DFT results

According to r2SCAN+rVV10, PbNi4La (No. 216) has an atomic volume of 15.5 Å³ per atom.